Calculated properties

We ran HSE06 on RuFeSrO6 (P312) (remark: doubtful: it includes the strain energy of another functional's geometry) and found that its ΔE_mix vs. P-31m SrRu2O6 and P-31m SrFe2O6 is -108.1 meV per atom.